DFT results

| crystal | space group | case | theory | remark | result |
|---|---|---|---|---|---|
| clean Mo(110) | - | reaction MoOCl4 → MoCl4* + O* at a full inhibitor layer of butanethiol (bound by BuSH → C4H9S* + ½ H2; 5.9 per nm²), 1.54 nm² cell | r²SCAN+rVV10 | not checked against measurements; the inhibitors move aside, over an unknown barrier; the top may be a constrained point on the way into the layer | apparent activation energy relative to the separated reactants -0.94 eV; shift of the transition-state energy by the inhibitor, inhibited less uninhibited surface, each at its best site 5.35 eV |
| substitutional Pt at the Cu site 1.0 Å below the Al-terminated θ-CuAl2(001) surface | - | - | rev-vdW-DF2 | this method missed its lab check on pure metals | reaction energy ΔE for host + Pt(s) → Pt-substituted host + Cu(s) -2.03 eV; segregation energy relative to the equivalent site 3.5 Å below the surface (negative if this site is favored) -0.21 eV |
| C2H5* → CH3CH* + H* on the Si-terminated Mo5Si3(110) surface | - | - | r²SCAN+rVV10//rev-vdW-DF2 | not checked against measurements | reaction energy relative to isolated adsorbed species, without coadsorbate interactions -0.14 eV |
| zinc blende AlN with Zr on 12.5% of the cation sites and compensating vacancies on 4.17% of the cation sites | - | stress-free, one quasi-random Al40Zr6N48 cell | HSE06 on r²SCAN+rVV10 geometries | not checked against measurements | energy above the wurtzite phase 92.0 meV per formula unit |
| amorphous SiO2 with 4.1 OH per nm² | - | reaction [C4H12NSi]* + Ru(PhEt)(Et-chd) → [C4H12NSi]Ru(PhEt)* + Et-chd (Ru(PhEt)(Et-chd) = (1-ethyl-1,4-cyclohexadiene)(ethylbenzene)ruthenium) at a full inhibitor layer of bis(dimethylamino)dimethylsilane (bound by SiMe2(NMe2)2 + H* → SiC4H12N* + C2H7N; 2.1 per nm²), 1.45 nm² cell | r²SCAN+rVV10 | not checked against measurements; one patch of a glass that a learned potential made; the separated products may be too high; the slab has a lower form | ΔE_rxn (separated reactants → separated products) 2.09 eV |
| vacant S site near the amorphous HfO2/monolayer WS2 interface | - | 1.5 Å into the monolayer WS2 from interface 1, total charge +1, reaction: H in the S vacancy → the vacancy + H on a nearby anion | HSE06+D3(BJ) | one path at one site in one model; not checked against measurements | barrier for the forward reaction 1.72 eV; backward barrier 2.93 eV; ΔE = E_final − E_initial -1.20 eV |
| monoclinic HfO2 | P21/c | interstitial C, charge +3, spin 1/2, about C1 symmetry, nucleus: O with 1 C at 1.36 Å and 3 Hf at 2.19 to 2.33 Å, 1.36 Å from the atom with the most spin | hybrid DFT (HSE06) | this charge is never the stable one | oxygen-17 hyperfine interaction tensor eigenvalue closest to zero -16.5 MHz; oxygen-17 hyperfine interaction tensor eigenvalue with the middle absolute value -17.7 MHz; largest-magnitude principal value of the ¹⁷O hyperfine tensor -72.4 MHz; A_iso^core(¹⁷O) 13.1 MHz |
| Cl substituting for O in a Pt(111)/monoclinic HfO2(010)/Pt(111) stack | - | 2.1 Å from the electrode's outer plane at interface 1, at a site bonded to 2 Hf + 1 Pt, 9.4×10¹³ per cm² | DFT (PBEsol) | one site in one model; only its sign was checked against measurements | change in n-type Schottky barrier height, ΔSBH_n (positive with rising EWF) -0.22 eV |
| the gas-phase dissociative ionization e⁻ + Ge(SiH3) → Ge⁺ + SiH3 + 2 e⁻ | - | - | r²SCAN-D4//ωB97X-D3(BJ) | not checked against measurements | 0 K thermochemical threshold energy 10.26 eV |
| the reaction SiClI3* → SiClI2* + I* on Co/Si-terminated CoSi(100) | - | - | r²SCAN+rVV10//rev-vdW-DF2 | the same calculation in rev-vdW-DF2 missed its lab check; an adsorbate has partly split; the slab's lower magnetic state isn't used | activation barrier relative to the adsorbed reactant 0.03 eV |
| bare W(110) | - | trichloro(cyclopentadienyl)hafnium adsorbed on a full inhibitor layer of butanethiol (bound by BuSH → C4H9* + S* + ½ H2; 2.7 per nm²), 1.48 nm² cell | r²SCAN+rVV10 | - | d(Hf_mol···H_inh), shortest 3.25 angstrom; height of the precursor Hf atom above the topmost heavy atom of the undisturbed layer 1.8 angstrom; adsorbate net charge from Bader analysis -0.01 e |
| dissociation of adsorbed CHCHC into adsorbed CCHC and H on Ir(211) | - | - | harmonic transition-state theory on r²SCAN+rVV10//rev-vdW-DF2 | the same calculation in rev-vdW-DF2 missed its lab check on barriers | log₁₀ of the forward rate constant kf (s⁻¹) at 200 °C 1.5; log₁₀ of the forward rate constant kf (s⁻¹) at 300 °C 3.5; log₁₀ of the forward rate constant kf (s⁻¹) at 400 °C 5.0; log10 of the reverse rate coefficient in s⁻¹ per surface site at 300 °C, for unit coverages of the reacting species 4.5 |
| pristine Zn–O bond near the a-SiO2/a-InGaZnO4 interface (structural model 2) | - | 0.1 Å into the amorphous SiO2 from interface 1, total charge 0, reaction: Zn-O + H2O → Zn-OH + H-O | r²SCAN + harmonic transition-state theory | one path at one site in one model; only H's modes are counted, with one too many at the saddle; no tunnelling; not checked against measurements | kr,H/kr,D at 125 °C 1.8; kr,H/kr,D at 400 °C 1.4 |
| Al | Fm-3m | cleavage through a sheet of Te on Al sites in the (111) plane, 3.63 Te per nm² or 1 per 4 primitive cells of the plane, neutral cell, cut between atomic planes 2.30 Å apart | PBEsol on rescaled r²SCAN geometries | not checked against measurements; the guests' form in the crystal is probably only metastable | Griffith work of fracture after relaxation (both fracture surfaces together) 0.867 J m-2 |
| diamond cubic Si | Fd-3m | interstitial Ru, charge +1, spin 1/2, about D2d symmetry, nucleus: Ru with 10 Si at 2.44 to 2.77 Å, part of the defect and with the most spin | PBEsol on HSE06 geometries | not checked against measurements | quadrupolar coupling constant of ruthenium-101 -48.6 MHz |
| transfer of one hydrogen atom from adsorbed CH3CC to the Mo/N-terminated β-Mo2N(001) surface to leave adsorbed CH2CC | - | - | harmonic transition-state theory on r²SCAN+rVV10//rev-vdW-DF2 | the same calculation in rev-vdW-DF2 missed its lab check on barriers; the program warned about an electronic state | log10 of the reverse rate coefficient in s⁻¹ per surface site at 300 °C, for unit coverages of the reacting species 5.3 |
| TS2 structure on the Ge–Te cleavage pathway of GeH2(OH)-TeGeH3 (a molecular model of GeTe) reacting with HF in water | - | 3 further explicit waters, etchant at 1 mol/L, associative path; at this point: Ge-Te breaks | ωB97M-V/SMD//B3LYP-D4 | - | Wiberg bond index (WBI) for the Ge-Te bond to the departing group 0.07; partial charge on the central Ge from IAO population analysis 1.23 e; IAO charge on the leaving Te -0.78 e |
| gaseous SeCl2 | - | name: selenium dichloride | ωB97M-V without VV10//ωB97X-D3(BJ) | not checked against measurements | orientationally averaged static electronic polarizability 8.62 Å³ |
| gaseous NCl2Br⁻ | - | doublet, much stretched, anion of: bromodichloroamine | ωB97X-D3(BJ) | - | shortest nitrogen–chlorine distance 1.722 angstrom; d(N–Br) 2.744 angstrom |
| zinc monoxide | - | Mg-for-Zn substitution, neutral, 1e20 defects/cm³ | r²SCAN + T-matrix and Boltzmann transport | this method missed its lab check | in-plane (⊥ c) lattice thermal conductivity at 300 K 41.8 W m⁻¹ K⁻¹; c-axis lattice thermal conductivity κL at 300 K 46.1 W m⁻¹ K⁻¹ |
| am-InGaZnO4 | - | O atom (bonded to 3 In and 1 Zn at 2.07 to 2.27 Å), defect-free, quenched sample 8 | HSE06 on r²SCAN geometries | such values missed their lab check; a learned potential made the glass | electric quadrupole coupling constant C_Q of the O-17 nucleus 4.46 MHz |
| amorphous SiBCN (hydrogen content 8 at.%, cell composition Si28B24N54C8H10) | - | reaction B-N + H2 → B-H + H-N of one molecule with one B-N bond, at one 1.46 Å bond picked for a low transition state, with the attacked B bonded to 1 N and 2 C, and the leaving N to 1 B and 2 Si at angles of 98° and 130° to the bond | r²SCAN+rVV10 | the glass is a bond-switching model; this glass's gap and easiest reactions may be those of defects; the attacked bond doesn't fully break | calculated Eg (Γ point, TS) 2.18 eV; calculated Eg(Γ) of the product cell 2.08 eV |
| nickel monosilicide | Pnma | Na-for-Si substitution, rich limits set by the pure elements or spontaneous vacancies, ignoring other compounds | DFT (r2SCAN) | not checked against measurements | E_sol(Na), Ni-rich, μ_Na = E_bulk(Na) 1.05 eV; E_sol(Na), Si-rich, μ_Na = E_bulk(Na) 1.99 eV |
| dissociation of gaseous GeH3(NiPr2)⁺ into GeH2(NiPr2) and H⁺ | - | - | ωB97M-V//ωB97X-D3(BJ) | not checked against measurements | dissociation energy (T = 0 K) 9.42 eV |